[r²SCAN+rVV10] ZrCl4 adsorbed on a bare anatase TiO2(001) slab, adsorbed as the whole molecule, 0.78 per square nanometre (remark: the real surface's reconstruction is left out; the surface is metastable, as it has a lower form; a bond of the surface opens): E_def,surf = 2.63 eV, adsorbate preparation energy = 2.98 eV, E_int between the deformed adsorbate and surface = -9.71 eV, non-local van der Waals contribution to the adsorption energy = -0.52 eV, ΔZPVE upon adsorption = 0.04 eV, highest adsorbate harmonic frequency = 419 cm^-1
[r²SCAN] TiB2 (#191), Hf diffusion via vacancies, at a Ti lattice site with a paired Ti vacancy, rich limits bounded by the pure elements or by spontaneously forming vacancies, no competing compounds included (remark: this method missed its lab check; may not be converged with the cell's size; diffusion in real samples may be far faster): activation energy of diffusion with equilibrium vacancies, Ti-rich = 11.80 eV, activation energy of diffusion with equilibrium vacancies, B-rich = 8.43 eV
[LAK on r²SCAN geometries] amorphous In-Ga-Zn oxide (In:Ga:Zn = 2:1:3), In atom (neighbours O at 2.15, 2.16, 2.19 and 2.44 Å; nearest metal Zn at 3.03 Å; 1.8 Å from the defect) with the most spin in its sphere at an O vacancy with one H 3.0 Å away (charge 0; as H on metal; the missing O was bonded to 2 In and 2 Zn; the metals nearest to the vacant site are In at 1.8 Å, Zn at 2.1 Å, Zn at 2.1 Å, Zn at 2.5 Å and Zn at 3.4 Å) (remark: not checked against measurements; a learned potential made the glass; the structure isn't a minimum in HSE06; the isotropic part lacks core polarization; this form is never the stable one in HSE06): isotropic hyperfine constant A_iso of ¹¹⁵In = 2971 MHz, principal ¹¹⁵In hyperfine coupling constant of least magnitude = 2893 MHz, intermediate-magnitude principal value of the ¹¹⁵In hyperfine tensor = 2898 MHz, strongest principal hyperfine coupling to the indium-115 nucleus = 3121 MHz
[rev-vdW-DF2] *CH3OH → *CH2OH + *H on Mo(110) predosed with oxygen to 10.7 atoms nm⁻², lateral cell area: 1.12 nm² (remark: this method missed its lab check on clean surfaces' barriers; the layer has a lower arrangement that the search missed): activation barrier relative to the adsorbed reactant = 1.16 eV, ΔΔE_TS (covered − clean, each vs. gas phase) = 0.28 eV
[HSE06 on r²SCAN geometries] a-InGaO (In:Ga = 2:1), O atom (bonded to 2 In and 1 Ga at 1.84 to 2.20 Å), defect-free, melt-quenched sample 6 (remark: such values missed their lab check; a learned potential made the glass): ¹⁷O quadrupole coupling C_Q (eQV_zz/h) = 3.76 MHz
[binary-encounter-Bethe (BEB) theory on Hartree-Fock orbitals with an ωB97M-V threshold] gaseous Sb(OMe)2, name: dimethoxoantimony (remark: this method missed its lab check): maximum total electron ionization cross section σ_max = 12.5 Å²
[rev-vdW-DF2 with spin-orbit coupling] SnSSe on SnS2 with the Se plane at the interface (Se-Sn-S upward), AbC AbC stacking, bottom-up stacking notation, uppercase anions, strained into a commensurate 1×1 cell (remark: not checked against measurements): absolute Γ-point VBM position (referenced to the vacuum above) = -6.250 eV, wavefunction weight on layer 1 from the bottom at the valence band edge Ev = 0.00 %, wavefunction weight on layer 2 from the bottom at the valence band edge Ev = 100 %, energy of the conduction band bottom at M with the top-side vacuum level set to zero = -5.717 eV, CBM weight on layer 1 from the bottom = 76 %, CBM weight on layer 2 from the bottom = 24 %
[HSE06] tetragonal SrTiO3, Os_Ti, μ_tot(q = +3) = 1 μB, μ_tot(q = +2) = 2 μB (remark: the carrier changes its orbital on the way; depends on the cell's size; may include a distortion of the host itself; from an extrapolated curve; such barriers missed their lab check, and real ones can be far lower): classical thermal barrier for electron capture from the 1D configuration-coordinate model, starting charge state +3 = 0.61 eV, Eb,p (classical, CC diagram, q = +2 before capture) = 0.02 eV